First-principles data

reaction in which peracetic acid oxidizes the Ge–Si bond of the SiGe model cluster GeH(GeH<sub>3</sub>)<sub>2</sub>–SiH<sub>3</sub> in water, extra explicit H2O: 3, etchant: 1 mol/L, mechanism: one-step oxidation by PBE0-D3(BJ)/SMD//B3LYP-D4 (remark: this method missed its lab check) → Gibbs free energy of the reactant complex relative to the separated reactants at 25 °C 19.4 kJ mol⁻¹, Gibbs energy of the transition state relative to the separated reactants (Ge-O forms, Si-O forms, Ge-Si breaks, O-O breaks and 4 H transfers, 25 °C) 96.4 kJ/mol, G<sub>rel</sub> of the product complex (25 °C, reference: infinitely separated reactants) -378.0 kJ mol⁻¹
the aqueous oxidation of the Si-H bond of Si(BH3⁻)(SiH3)(OH)-H (a cluster model of silicon with boron) by HO2⁻, 3 further explicit waters, etchant at 1 mol/L, multistep oxidation by ωB97M-V/C-PCM//B3LYP-D4 (remark: this method missed its lab check; continuum solvation is poor at so high a charge) → Gibbs free energy of the reactant complex relative to the separated reactants at 25 °C 16.6 kJ mol⁻¹, ΔG‡(TS1) vs. separated reactants (Si–O formation, 25 °C) 45.4 kJ mol⁻¹, relative Gibbs energy of the intermediate adduct (25 °C, separated reactants taken as zero) 41.7 kJ mol⁻¹, ΔG‡ of TS2 for H transfer with O–H formation, Si–H cleavage and O–O cleavage at 25 °C, measured from the separated reactants 87.6 kJ mol⁻¹, G<sub>rel</sub> of the product complex (25 °C, reference: infinitely separated reactants) -417.8 kJ mol⁻¹
breaking of the Al-O bond by H<sub>3</sub>PO<sub>4</sub>(aq) in aluminum silicate modeled as the cluster Al(OH)<sub>2</sub>(H<sub>2</sub>O)-OSi(OH)<sub>3</sub>, explicit solvation by 3 further H2O, 1 mol dm⁻³ etchant, mechanism in which the metal first coordinates the new ligand by r2SCAN-D4/SMD//B3LYP-D4 (remark: this method missed its lab check; includes the metal's uptake of water; the metal may hold too few waters; forms with a further bridge, which can be much lower, were left out) → Gibbs free energy of the reactant complex relative to the separated reactants at 25 °C -27.7 kJ mol⁻¹, ΔG‡(TS1) vs. separated reactants (Al–O formation, 25 °C) -4.7 kJ mol⁻¹, G(first intermediate) − G(separated reactants) at 25 °C (intermediate with the bond intact and a new non-water group on the metal) -14.0 kJ mol⁻¹, free energy of the second transition state (2 hydrogen transfers) with respect to the isolated reactants at 25 °C -18.0 kJ mol⁻¹, Gibbs free energy of the second intermediate (bond intact, new non-water ligand on the metal) relative to the separated reactants at 25 °C -50.2 kJ mol⁻¹, ΔG(TS3, 2 H transfers) vs. separated reactants at 25 °C -21.6 kJ mol⁻¹
aqueous cleavage of the Si-C bond of Si(OH)3-CH2OH (a cluster model of a low-k film, as made or after a plasma) by water, extra explicit H2O: 3, medium: pure water, mechanism: associative by ωB97M-V/SMD//B3LYP-D4 (remark: this method missed its lab check) → Gibbs free energy of the reactant complex relative to the separated reactants at 25 °C 12.3 kJ mol⁻¹, relative Gibbs energy of the intermediate adduct (25 °C, separated reactants taken as zero) 86.5 kJ mol⁻¹, Gibbs energy at 25 °C of the second transition state, where the Si–C bond is cleaved and hydrogen is transferred, referenced to infinitely separated reactants 169.2 kJ mol⁻¹, G<sub>rel</sub> of the product complex (25 °C, reference: infinitely separated reactants) -102.3 kJ mol⁻¹
water attack on Si(OH)<sub>3</sub>-H with Si–H bond rupture in aqueous media, extra explicit H2O: 3, medium: pure water, mechanism: associative by ωB97M-V/C-PCM//B3LYP-D4 (remark: this method missed its lab check) → Gibbs free energy of the reactant complex relative to the separated reactants at 25 °C 9.2 kJ mol⁻¹, ΔG<sub>TS1</sub> vs. isolated reactants (Si–O bond making plus 2 H transfers, T = 25 °C) 96.5 kJ mol⁻¹, relative Gibbs energy of the intermediate adduct (25 °C, separated reactants taken as zero) 92.5 kJ mol⁻¹, Gibbs free energy of TS2 (Si–H bond cleavage with H transfer) relative to the separated reactants at 25 °C 109.5 kJ mol⁻¹, G<sub>rel</sub> of the product complex (25 °C, reference: infinitely separated reactants) -74.6 kJ mol⁻¹
oxidation of the Si–H bond in the silicon cluster model Si(SiH<sub>3</sub>)F<sub>2</sub>–H by aqueous H<sub>2</sub>O<sub>2</sub>, 3 more waters included explicitly, 1 mol dm⁻³ etchant, oxidation proceeds stepwise by DLPNO-CCSD(T)/CBS//B3LYP-D4 plus ωB97M-V/SMD solvation (remark: this method missed its lab check) → Gibbs free energy of the reactant complex relative to the separated reactants at 25 °C 30.3 kJ mol⁻¹, free energy of TS1 (Si–O formation with H transfer) relative to the isolated reactants at 25 °C 47.5 kJ mol⁻¹, relative Gibbs energy of the intermediate adduct (25 °C, separated reactants taken as zero) 42.1 kJ mol⁻¹, ΔG‡ of TS2 for H transfer with O–H formation, Si–H cleavage and O–O cleavage at 25 °C, measured from the separated reactants 94.4 kJ mol⁻¹, G<sub>rel</sub> of the product complex (25 °C, reference: infinitely separated reactants) -444.8 kJ mol⁻¹
Si-Si scission by OH⁻(aq) (Si model cluster: SiH<sub>2</sub>(SiH<sub>3</sub>)-SiH<sub>3</sub>), 3 additional explicit H₂O, etchant at 1 mol L⁻¹, associative reaction path by PBE0-D3(BJ)/SMD//B3LYP-D4 (remark: this method missed its lab check) → Gibbs free energy of the reactant complex relative to the separated reactants at 25 °C 32.9 kJ mol⁻¹, ΔG‡(TS1) vs. separated reactants (Si–O formation, 25 °C) 52.3 kJ mol⁻¹, relative free energy ΔG of the adduct IM1 at 25 °C (separated reactants taken as zero) 40.2 kJ mol⁻¹, G<sub>rel</sub> of the second TS (Si–Si bond rupture, 25 °C, zero at the isolated reactants) 58.5 kJ mol⁻¹, relative Gibbs energy ΔG of INT2 (bond cleaved, incoming group bound to the central atom, 25 °C, separated reactants as zero) 45.0 kJ mol⁻¹, G<sub>rel</sub> of the product complex (25 °C, reference: infinitely separated reactants) -43.3 kJ mol⁻¹
Ga–O bond cleavage in Ga(OH)F(H<sub>2</sub>O)-OGa(OH)<sub>2</sub>(H<sub>2</sub>O) (a cluster model of Ga<sub>2</sub>O<sub>3</sub>) by HCl in aqueous solution, 3 additional explicit water molecules, 1 M preassociated etchant, incoming ligand binds to the metal first by PBE0-D3(BJ)/SMD//B3LYP-D4 (remark: this method missed its lab check; includes the metal's uptake of water; the metal may hold too few waters; forms with a further bridge, which can be much lower, were left out) → Gibbs free energy of the reactant complex relative to the separated reactants at 25 °C -37.5 kJ mol⁻¹, ΔG‡(TS1) vs. separated reactants (Ga–Cl formation, 25 °C) -16.3 kJ mol⁻¹, relative Gibbs energy ΔG of the intermediate (bond uncleaved, incoming non-water group bound to the metal, 25 °C, separated reactants as zero) -54.0 kJ mol⁻¹, Gibbs energy at 25 °C of the second transition state, where the gallium–oxygen bond breaks, referenced to infinitely separated reactants -10.3 kJ mol⁻¹, G<sub>rel</sub> of the product complex (25 °C, reference: infinitely separated reactants) -40.7 kJ mol⁻¹
Si-Si scission by OH⁻(aq) (Si model cluster: SiH<sub>2</sub>(OH)-SiH<sub>2</sub>SiH<sub>3</sub>), 3 additional explicit H₂O, etchant at 1 mol L⁻¹, associative reaction path by r2SCAN-D4/SMD//B3LYP-D4 (remark: this method missed its lab check) → Gibbs free energy of the reactant complex relative to the separated reactants at 25 °C -20.2 kJ mol⁻¹, ΔG‡(TS1) vs. separated reactants (Si–O formation, 25 °C) 29.1 kJ mol⁻¹, relative free energy ΔG of the adduct IM1 at 25 °C (separated reactants taken as zero) 14.2 kJ mol⁻¹, relative Gibbs energy ΔG of INT2 (bond cleaved, incoming group bound to the central atom, 25 °C, separated reactants as zero) -20.6 kJ mol⁻¹, free energy of the H-transfer transition state TS3 relative to the isolated reactants at 25 °C -21.8 kJ mol⁻¹, G<sub>rel</sub> of the product complex (25 °C, reference: infinitely separated reactants) -101.0 kJ mol⁻¹
the aqueous cleavage of the Si-Si bond of Si(SiH3)(OH)2-SiH3 (a cluster model of silicon) by HCl, 3 further explicit waters, etchant at 1 mol/L, its parts already together, direct path with no adduct by DLPNO-CCSD(T)/CBS//B3LYP-D4 plus ωB97M-V/SMD solvation (remark: this method missed its lab check) → Gibbs free energy of the reactant complex relative to the separated reactants at 25 °C 8.4 kJ mol⁻¹, relative free energy of the TS (Si-Cl formation, Si-Si cleavage and 3 H transfers, separated reactants = 0, 25 °C) 115.4 kJ mol⁻¹, G<sub>rel</sub> of the product complex (25 °C, reference: infinitely separated reactants) -79.4 kJ mol⁻¹
acidic Si–O hydrolysis (cluster: Si(OH)<sub>3</sub>-OSi(OH)<sub>3</sub>, model for: SiO<sub>2</sub>, etchant: aq. H<sub>3</sub>O⁺), 2 additional explicit H₂O, etchant at 1 mol L⁻¹, associative reaction path by ωB97M-V/C-PCM//B3LYP-D4 (remark: this method missed its lab check; probably too high, as the hydronium must stay beside the bond) → Gibbs free energy of the reactant complex relative to the separated reactants at 25 °C 11.9 kJ mol⁻¹, relative Gibbs energy of the intermediate adduct (25 °C, separated reactants taken as zero) 71.9 kJ mol⁻¹, free-energy change from the separated reactants to the second transition state (Si–O bond scission accompanied by hydrogen transfer) at 25 °C 73.7 kJ mol⁻¹, G<sub>rel</sub> of the product complex (25 °C, reference: infinitely separated reactants) 40.1 kJ mol⁻¹
aqueous cleavage of the Si-F bond of Si(OSiH3)(OH)2-F (a cluster model of fluorinated SiO2) by water, extra explicit H2O: 3, medium: pure water, mechanism: associative by ωB97M-V/C-PCM//B3LYP-D4 (remark: this method missed its lab check) → Gibbs free energy of the reactant complex relative to the separated reactants at 25 °C 10.5 kJ mol⁻¹, ΔG‡(TS1) vs. separated reactants (Si–O formation, 25 °C) 39.3 kJ mol⁻¹, relative free energy ΔG of the adduct IM1 at 25 °C (separated reactants taken as zero) 32.9 kJ mol⁻¹, Gibbs free energy of the second transition state (H transfer) relative to the separated reactants at 25 °C 54.4 kJ mol⁻¹, ΔG(separated reactants → adduct Int2) at 25 °C 53.4 kJ mol⁻¹, ΔG‡ for Si-F bond cleavage via TS3 measured from the separated reactants at 25 °C 78.2 kJ mol⁻¹
reaction of water with Si(OH)<sub>3</sub>–CH(SiH<sub>3</sub>)<sub>2</sub> (model compound for SiC or SiCO) that cleaves the Si–C linkage in aqueous solution, extra explicit H2O: 3, medium: pure water, mechanism: associative by PBE0-D3(BJ)/SMD//B3LYP-D4 (remark: this method missed its lab check) → Gibbs free energy of the reactant complex relative to the separated reactants at 25 °C 7.4 kJ mol⁻¹, relative Gibbs energy of the intermediate adduct (25 °C, separated reactants taken as zero) 103.7 kJ mol⁻¹, relative Gibbs energy of TS2 at 25 °C (Si-C cleavage and 3 H transfers, separated reactants = 0) 145.5 kJ mol⁻¹, G<sub>rel</sub> of the product complex (25 °C, reference: infinitely separated reactants) -61.9 kJ mol⁻¹
the aqueous cleavage of the Ti-O bond of Ti(OH)3-OSi(OH)3 (a cluster model of a silicate of Ti) by H2O2 (keeping its O-O bond), 3 further explicit waters, etchant at 1 mol/L, a path on which the metal first binds the new group by r2SCAN-D4/SMD//B3LYP-D4 (remark: this method missed its lab check; includes the metal's uptake of water; the metal may hold too few waters; forms with a further bridge, which can be much lower, were left out) → Gibbs free energy of the reactant complex relative to the separated reactants at 25 °C -0.9 kJ mol⁻¹, ΔG‡(TS1) vs. separated reactants (Ti–O formation, 25 °C) 34.4 kJ mol⁻¹, relative Gibbs energy ΔG of the intermediate (bond uncleaved, incoming non-water group bound to the metal, 25 °C, separated reactants as zero) 26.0 kJ mol⁻¹, Gibbs energy at 25 °C of the second transition state, where the titanium–oxygen bond breaks, referenced to infinitely separated reactants 29.7 kJ mol⁻¹, G<sub>rel</sub> of the product complex (25 °C, reference: infinitely separated reactants) -19.9 kJ mol⁻¹
HCl-induced Ge-Ge bond breaking in Ge(GeH<sub>3</sub>)(OH)<sub>2</sub>-GeH<sub>3</sub> (a germanium cluster model) in water, 1 M pre-complexed etchant, +3 explicit H2O, direct reaction, no adduct formed by LC-ωPBE-D3(BJ)/SMD//B3LYP-D4 (remark: this method missed its lab check) → Gibbs free energy of the reactant complex relative to the separated reactants at 25 °C 3.9 kJ mol⁻¹, relative Gibbs free energy of TS1 (Ge-Cl bond making, Ge-Ge bond breaking, 25 °C, separated reactants = 0) 141.3 kJ mol⁻¹, Gibbs free energy change from the separated reactants to the bond-cleaved intermediate bearing a new group on the central atom at 25 °C 134.8 kJ mol⁻¹, G<sub>rel</sub> of the product complex (25 °C, reference: infinitely separated reactants) -12.4 kJ mol⁻¹
the aqueous cleavage of the Ge-Sn bond of GeH2(OH)-SnH3 (a cluster model of GeSn) by F⁻, 3 further explicit waters, etchant at 1 mol/L, direct path with no adduct by PBE0-D3(BJ)/SMD//B3LYP-D4 (remark: this method missed its lab check) → Gibbs free energy of the reactant complex relative to the separated reactants at 25 °C 24.5 kJ mol⁻¹, ΔG(TS1) vs. separated reactants (Ge-F forms, Ge-Sn breaks, 25 °C) 102.9 kJ mol⁻¹, Gibbs free energy change from the separated reactants to the bond-cleaved intermediate bearing a new group on the central atom at 25 °C 80.0 kJ mol⁻¹, free energy of the second transition state (Ge–O bond formation and hydrogen transfer) with respect to the isolated reactants at 25 °C 129.8 kJ mol⁻¹, G<sub>rel</sub> of the product complex (25 °C, reference: infinitely separated reactants) 64.6 kJ mol⁻¹
Ga-As bond oxidation in an aqueous medium with H<sub>2</sub>O<sub>2</sub> as the oxidizing agent (GaAs represented by a Ga(OH)<sub>2</sub>(H<sub>2</sub>O)-AsH<sub>2</sub> cluster), multi-step oxidation in 1 M etchant, no added explicit water molecules by LC-ωPBE-D3(BJ)/SMD//B3LYP-D4 (remark: this method missed its lab check; includes the metal's uptake of water; the metal may hold too few waters) → Gibbs free energy of the reactant complex relative to the separated reactants at 25 °C 19.2 kJ mol⁻¹, Gibbs energy of the first transition state relative to the separated reactants (Ga-O forms, Ga-O breaks and H transfer, 25 °C) 70.7 kJ/mol, relative Gibbs energy ΔG of the intermediate (bond uncleaved, incoming non-water group bound to the metal, 25 °C, separated reactants as zero) 19.0 kJ mol⁻¹, Gibbs energy of the second transition state relative to the separated reactants (Ga-O forms, As-O forms, Ga-As breaks, O-O breaks and 2 H transfers, 25 °C) 145.8 kJ/mol, G<sub>rel</sub> of the product complex (25 °C, reference: infinitely separated reactants) -304.7 kJ mol⁻¹
Ge–Ge bond cleavage in GeH<sub>2</sub>(GeH<sub>3</sub>)-GeH<sub>3</sub> (Ge cluster model) by H2O, assisted by HF, in aqueous solution, 3 additional explicit water molecules, 1 M etchant, direct pathway without adduct formation by PBE0-D3(BJ)/SMD//B3LYP-D4 (remark: this method missed its lab check) → Gibbs free energy of the reactant complex relative to the separated reactants at 25 °C 25.7 kJ mol⁻¹, Gibbs energy of the transition state relative to the separated reactants (Ge-O forms, Ge-Ge breaks and H transfer, 25 °C) 169.7 kJ/mol, G<sub>rel</sub> of the product complex (25 °C, reference: infinitely separated reactants) 51.4 kJ mol⁻¹
the aqueous cleavage of the Si-O bond of Si(CH3)(OH)2-OSi(OH)3 (a cluster model of a low-k organosilicate) by HF with H3O⁺, 3 further explicit waters, etchant at 1 mol/L, its parts already together, associative path by ωB97M-V/SMD//B3LYP-D4 (remark: this method missed its lab check) → Gibbs free energy of the reactant complex relative to the separated reactants at 25 °C 18.5 kJ mol⁻¹, ΔG<sub>TS1</sub> vs. isolated reactants (Si–F bond making plus 2 H transfers, T = 25 °C) 53.9 kJ mol⁻¹, relative free energy ΔG of the adduct IM1 at 25 °C (separated reactants taken as zero) 21.5 kJ mol⁻¹, Gibbs free energy of the second transition state (H transfer) relative to the separated reactants at 25 °C 48.5 kJ mol⁻¹, ΔG(separated reactants → adduct Int2) at 25 °C 44.1 kJ mol⁻¹, ΔG(INT3, adduct) vs. separated reactants at 25 °C 37.1 kJ mol⁻¹
Si–N bond cleavage in the silicon oxynitride cluster model Si(NHSiH<sub>3</sub>)(OSiH<sub>3</sub>)(OH)-NHSiH<sub>3</sub> by OH⁻ in aqueous solution, 3 additional explicit H₂O, etchant at 1 mol L⁻¹, associative reaction path by PBE0-D3(BJ)/SMD//B3LYP-D4 (remark: this method missed its lab check) → Gibbs free energy of the reactant complex relative to the separated reactants at 25 °C -1.2 kJ mol⁻¹, ΔG‡(TS1) vs. separated reactants (Si–O formation, 25 °C) 44.5 kJ mol⁻¹, relative free energy ΔG of the adduct IM1 at 25 °C (separated reactants taken as zero) 9.7 kJ mol⁻¹, Gibbs free energy of the second transition state (H transfer) relative to the separated reactants at 25 °C 40.4 kJ mol⁻¹, ΔG(separated reactants → adduct Int2) at 25 °C 36.2 kJ mol⁻¹, G<sub>rel</sub> of the product complex (25 °C, reference: infinitely separated reactants) -39.1 kJ mol⁻¹
aqueous-phase oxidation of SiH<sub>2</sub>(OH)-Ge(GeH<sub>3</sub>)<sub>3</sub> (a cluster representing SiGe) at the Si-Ge bond by the HO<sub>2</sub>⁻ ion, 3 more waters included explicitly, 1 mol dm⁻³ etchant, oxidation proceeds stepwise by ωB97M-V/SMD//B3LYP-D4 (remark: this method missed its lab check) → Gibbs free energy of the reactant complex relative to the separated reactants at 25 °C -7.0 kJ mol⁻¹, ΔG‡(TS1) vs. separated reactants (Si–O formation, 25 °C) 20.2 kJ mol⁻¹, relative Gibbs energy of the intermediate adduct (25 °C, separated reactants taken as zero) -7.0 kJ mol⁻¹, ΔG(isolated reactants → TS2) at 25 °C (Ge-O formation, Si-Ge and O-O cleavage and H transfer in TS2) 12.1 kJ mol⁻¹, G<sub>rel</sub> of the product complex (25 °C, reference: infinitely separated reactants) -445.8 kJ mol⁻¹
H<sub>3</sub>O⁺-assisted hydrolysis of Si(CH<sub>3</sub>)(OH)<sub>2</sub>–OSi(OH)<sub>3</sub> (a cluster mimicking low-k organosilica) at the Si–O bond in water, 3 additional explicit H₂O, etchant at 1 mol L⁻¹, associative reaction path by ωB97M-V/C-PCM//B3LYP-D4 (remark: this method missed its lab check; probably too high, as the hydronium must stay beside the bond) → Gibbs free energy of the reactant complex relative to the separated reactants at 25 °C 27.7 kJ mol⁻¹, free energy of TS1 (Si–O formation with H transfer) relative to the isolated reactants at 25 °C 91.1 kJ mol⁻¹, relative Gibbs energy of the intermediate adduct (25 °C, separated reactants taken as zero) 88.2 kJ mol⁻¹, free-energy change from the separated reactants to the second transition state (Si–O bond scission accompanied by hydrogen transfer) at 25 °C 98.8 kJ mol⁻¹, G<sub>rel</sub> of the product complex (25 °C, reference: infinitely separated reactants) 48.7 kJ mol⁻¹
Ge–Sn bond cleavage in GeH<sub>3</sub>-SnH<sub>3</sub> (a cluster model of GeSn) by HF in aqueous solution, 3 additional explicit water molecules, 1 M etchant, direct pathway without adduct formation by ωB97M-V/C-PCM//B3LYP-D4 (remark: this method missed its lab check) → Gibbs free energy of the reactant complex relative to the separated reactants at 25 °C 44.0 kJ mol⁻¹, Gibbs energy of the first transition state relative to the separated reactants (Ge-F forms, Ge-Sn breaks and 2 H transfers, 25 °C) 154.3 kJ/mol, Gibbs free energy change from the separated reactants to the bond-cleaved intermediate bearing a new group on the central atom at 25 °C 147.4 kJ mol⁻¹, free energy of the second transition state (2 hydrogen transfers) with respect to the isolated reactants at 25 °C 149.1 kJ mol⁻¹, G<sub>rel</sub> of the product complex (25 °C, reference: infinitely separated reactants) 53.5 kJ mol⁻¹
Si–O scission by HF<sub>2</sub>⁻(aq) in Si(OH)<sub>3</sub>-OPO(OH)<sub>2</sub> (PSG cluster model), 3 additional explicit H₂O, etchant at 1 mol L⁻¹, associative reaction path by PBE0-D3(BJ)/SMD//B3LYP-D4 (remark: this method missed its lab check) → Gibbs free energy of the reactant complex relative to the separated reactants at 25 °C -37.4 kJ mol⁻¹, ΔG<sub>TS1</sub> vs. isolated reactants (Si–F bond making plus 2 H transfers, T = 25 °C) -1.5 kJ mol⁻¹, relative Gibbs energy of the intermediate adduct (25 °C, separated reactants taken as zero) -36.4 kJ mol⁻¹, Gibbs energy at 25 °C of the second transition state, where the silicon–oxygen bond breaks, referenced to infinitely separated reactants -15.5 kJ mol⁻¹, G<sub>rel</sub> of the product complex (25 °C, reference: infinitely separated reactants) -43.4 kJ mol⁻¹
Si-Br bond breaking in SiH<sub>3</sub>-Br (etchant: HF, solvent: water), 3 additional explicit H₂O, etchant at 1 mol L⁻¹, associative reaction path by DLPNO-CCSD(T)/CBS//B3LYP-D4 plus ωB97M-V/SMD solvation (remark: this method missed its lab check) → Gibbs free energy of the reactant complex relative to the separated reactants at 25 °C 28.3 kJ mol⁻¹, ΔG<sub>TS1</sub> vs. isolated reactants (Si–F bond making plus 2 H transfers, T = 25 °C) 32.7 kJ mol⁻¹, relative Gibbs energy of the intermediate adduct (25 °C, separated reactants taken as zero) 1.1 kJ mol⁻¹, G<sub>rel</sub> of the product complex (25 °C, reference: infinitely separated reactants) -18.2 kJ mol⁻¹
HF-induced Ge-Ge bond breaking in Ge(GeH<sub>3</sub>)(OH)<sub>2</sub>-GeH<sub>3</sub> (a germanium cluster model) in water, 3 additional explicit H₂O, etchant at 1 mol L⁻¹, associative reaction path by ωB97M-V/C-PCM//B3LYP-D4 (remark: this method missed its lab check) → Gibbs free energy of the reactant complex relative to the separated reactants at 25 °C 11.1 kJ mol⁻¹, relative free energy ΔG of the adduct IM1 at 25 °C (separated reactants taken as zero) 57.4 kJ mol⁻¹, G<sub>rel</sub> of the second TS (Ge–Ge bond rupture, 25 °C, zero at the isolated reactants) 132.9 kJ mol⁻¹, relative Gibbs energy ΔG of INT2 (bond cleaved, incoming group bound to the central atom, 25 °C, separated reactants as zero) 132.0 kJ mol⁻¹, ΔG(TS3, 2 H transfers) vs. separated reactants at 25 °C 131.9 kJ mol⁻¹, G<sub>rel</sub> of the product complex (25 °C, reference: infinitely separated reactants) -7.6 kJ mol⁻¹
aqueous Ga(OH)<sub>2</sub>(H<sub>2</sub>O)-NHGa(OH)<sub>2</sub>(H<sub>2</sub>O) + Cl⁻ reaction (Ga–N cleavage, GaN cluster model), explicit solvation by 3 further H2O, 1 mol dm⁻³ etchant, mechanism in which the metal first coordinates the new ligand by ωB97M-V/C-PCM//B3LYP-D4 (remark: this method missed its lab check; includes the metal's uptake of water; the metal may hold too few waters; forms with a further bridge, which can be much lower, were left out) → Gibbs free energy of the reactant complex relative to the separated reactants at 25 °C 3.0 kJ mol⁻¹, relative Gibbs energy ΔG of the intermediate (bond uncleaved, incoming non-water group bound to the metal, 25 °C, separated reactants as zero) -12.3 kJ mol⁻¹, Gibbs energy at 25 °C of the second transition state, where the gallium–nitrogen bond breaks, referenced to infinitely separated reactants 33.7 kJ mol⁻¹, G<sub>rel</sub> of the product complex (25 °C, reference: infinitely separated reactants) -28.3 kJ mol⁻¹
Ge–Ge bond cleavage in the SiGe cluster model Ge(GeH<sub>3</sub>)(SiH<sub>3</sub>)(OH)-GeH<sub>3</sub> by HF<sub>2</sub>⁻ in aqueous solution, 3 additional explicit water molecules, 1 M etchant, direct pathway without adduct formation by ωB97M-V/SMD//B3LYP-D4 (remark: this method missed its lab check) → Gibbs free energy of the reactant complex relative to the separated reactants at 25 °C 21.9 kJ mol⁻¹, Gibbs energy of the first intermediate relative to the separated reactants (with the bond broken and a new group on the center, 25 °C) 114.6 kJ/mol, Gibbs free energy of TS2 (Ge–F bond formation and 3 H transfers) relative to the separated reactants at 25 °C 137.1 kJ mol⁻¹, relative Gibbs energy ΔG of INT2 (bond cleaved, incoming group bound to the central atom, 25 °C, separated reactants as zero) 125.5 kJ mol⁻¹, ΔG(TS3, 2 H transfers) vs. separated reactants at 25 °C 137.2 kJ mol⁻¹, G<sub>rel</sub> of the product complex (25 °C, reference: infinitely separated reactants) 15.0 kJ mol⁻¹
aqueous cleavage of the Si-O bond of Si(CH3)3-OSi(OH)3 (a cluster model of a silylated oxide or low-k film) by HF, 3 additional explicit H₂O, etchant at 1 mol L⁻¹, associative reaction path by r2SCAN-D4/SMD//B3LYP-D4 (remark: this method missed its lab check) → Gibbs free energy of the reactant complex relative to the separated reactants at 25 °C 15.1 kJ mol⁻¹, relative Gibbs energy of the intermediate adduct (25 °C, separated reactants taken as zero) 110.3 kJ mol⁻¹, G<sub>rel</sub> of the product complex (25 °C, reference: infinitely separated reactants) 11.9 kJ mol⁻¹
Si–Cl cleavage through HF-assisted water attack on Si(OH)<sub>3</sub>-Cl in aqueous solution, 3 additional explicit water molecules, 1 M etchant, direct pathway without adduct formation by ωB97M-V/C-PCM//B3LYP-D4 (remark: this method missed its lab check) → Gibbs free energy of the reactant complex relative to the separated reactants at 25 °C 30.3 kJ mol⁻¹, free-energy barrier from the separated reactants at 25 °C for forming Si–O and breaking Si–Cl with 2 H transfers 52.9 kJ mol⁻¹, G<sub>rel</sub> of the product complex (25 °C, reference: infinitely separated reactants) -3.9 kJ mol⁻¹
the aqueous cleavage of the Ge-Si bond of Ge(SiH3)(OH)2-SiH3 (a cluster model of SiGe) by F⁻, no further explicit waters, etchant at 1 mol/L, associative path by PBE0-D3(BJ)/SMD//B3LYP-D4 (remark: this method missed its lab check; with so few waters the separated reactants lie too high, so the etchant seems too reactive) → Gibbs free energy of the reactant complex relative to the separated reactants at 25 °C -27.2 kJ mol⁻¹, ΔG‡(TS1) vs. separated reactants (Ge–F formation, 25 °C) -12.1 kJ mol⁻¹, relative free energy ΔG of the adduct IM1 at 25 °C (separated reactants taken as zero) -26.3 kJ mol⁻¹, Gibbs energy at 25 °C of the second transition state, where the germanium–silicon bond breaks, referenced to infinitely separated reactants 44.0 kJ mol⁻¹, relative Gibbs energy ΔG of INT2 (bond cleaved, incoming group bound to the central atom, 25 °C, separated reactants as zero) 38.5 kJ mol⁻¹, free energy of the H-transfer transition state TS3 relative to the isolated reactants at 25 °C 46.5 kJ mol⁻¹
F⁻-promoted Si–O bond hydrolysis of the SiO<sub>2</sub> cluster model Si(OSiH<sub>3</sub>)F<sub>2</sub>-OSiH<sub>3</sub> in water, 3 additional explicit H₂O, etchant at 1 mol L⁻¹, associative reaction path by ωB97M-V/C-PCM//B3LYP-D4 (remark: this method missed its lab check) → Gibbs free energy of the reactant complex relative to the separated reactants at 25 °C 23.7 kJ mol⁻¹, ΔG‡(TS1) vs. separated reactants (Si–O formation, 25 °C) 41.5 kJ mol⁻¹, relative free energy ΔG of the adduct IM1 at 25 °C (separated reactants taken as zero) 6.2 kJ mol⁻¹, Gibbs free energy of the second transition state (H transfer) relative to the separated reactants at 25 °C 21.0 kJ mol⁻¹, ΔG(separated reactants → adduct Int2) at 25 °C 8.1 kJ mol⁻¹, Gibbs free energy of TS3 (Si-O bond cleavage and H transfer) relative to the separated reactants at 25 °C 38.8 kJ mol⁻¹